At the RPBE//rev-vdW-DF2 level, the reaction CH3C(CH)O* + O* → CH3C(C)O* + OH* on Co(0001) (remark: not checked against measurements) shows a reaction energy (each species adsorbed separately) of 0.36 eV.

According to optB88-vdW//rev-vdW-DF2, CH3CH(CH3)NC(CH3)NC(CH2)CH2 adsorbed on Cu(111) (remark: the same calculation in rev-vdW-DF2 missed its lab check) has a formation energy (against CH4(g), NH3(g) and H2(g)) of 7.27 eV.

According to r²SCAN+rVV10, (0001)-oriented α-phase Al₂O₃ (initially adsorbate-free) with 2 Br substituted per O removed, at 2.9 O removed per nm² (1.37 nm² cell) (remark: a rebuilt layer, which a real surface needn't reach) has a mean Bader charge (added Br bonded to 1 Al) of -0.79 e and a mean Br-Al bond length (added Br bonded to 1 Al) of 2.238 Å.

At the r²SCAN on r²SCAN+rVV10 geometries level, a C atom (in a molecule with no bond to the surface; bonded to 2 H, C and P) of intact adsorbed BuPO3H2 on silanol-terminated SiO₂ (α-cristobalite, (101) face) with 4.9 single ≡Si–OH sites per nm² (coverage 0.61 per nm²) shows a Bader charge of C (ground state) of -0.61 e, a Bader charge of C (with the core hole, counting its charge) of -1.41 e and an adsorbate's gain of Bader electrons with the core hole (which overstates the charge transfer) of 0.07.

According to RPBE//r²SCAN+rVV10, the ligand transfer F* + AlCl(CH3)2 → Cl* + AlF(CH3)2, which hands Cl to a top Al atom (originally bonded to 5 F) on amorphous AlF₃ (1.39 nm² cell) (remark: not checked against measurements; one site of one small amorphous model) has an adsorption energy before reaction (negative if bound) of -1.01 eV, a reaction energy (from the separated reactants to the separated products) of 0.12 eV, a reaction energy (from the separated reactants to the adsorbed products, before desorption) of -0.26 eV and a desorption energy of the gaseous product of 0.38 eV.

At the LAK with a full core hole on r²SCAN geometries level, an O atom (neighbours Ga at 1.91 Å (which has 4 O), Zn at 1.93 Å (4 O), Zn at 2.13 Å (4 O), In at 2.18 Å (3 O); 2.52 Å from the defect) at an O vacancy (charge 0; the missing O was bonded to 3 In and 1 Zn; nearest metals In at 1.3 Å, In at 2.1 Å, Zn at 2.2 Å, In at 2.9 Å and Ga at 3.0 Å) in amorphous InGaZnO₄ (1 eV broadening, energy scale calibrated to ZnO's measured peak) (remark: such values missed their lab check; a learned potential made the glass) shows an onset of the O K-edge absorption (where the cross-section reaches 0.25 Mb) of 531.80 eV, a centroid of the O K-edge absorption (over 528 to 548 eV) of 538.41 eV, a peak energy of the O K-edge absorption (1st of 2 peaks) of 535.7 eV and a peak energy of the O K-edge absorption (2nd of 2 peaks) of 537.4 eV.

According to LDA on r²SCAN+rVV10 geometries, a T-phase (P42/nmc) Hf₀.₅Zr₀.₅O₂ (001) film with 4 layers of metal ions and vacuum on both sides (indexed on a 3.6 × 3.6 × 5.2 Å cell, Hf and Zr in alternate planes, with 2 × (O replaced by 2 F) on each face per 26 Å² cell) (remark: not checked against measurements; the film left that phase as it relaxed, and what it became depends on the search) has an excess energy per surface area (mean of both faces, relative to the crystal and free HF and H2O at 0 K) of -1.412 J/m², an energy relative to the bulk monoclinic (P21/c) phase and free HF and H2O at 0 K of -480.3 meV per cation, an energy change from the bare film (per O replaced by 2 F, taking up HF and giving off H2O, negative if favorable) of -2.478 eV and a magnitude of the difference between its faces' vacuum levels of 0.00 eV.

According to rev-vdW-DF2, bond cleavage in CH₃NCH* yielding CH₃NC* and H* on the Mo/N-terminated (001) facet of β-phase Mo₂N (remark: not checked against measurements) has a reaction energy (each species adsorbed separately) of 0.00 eV.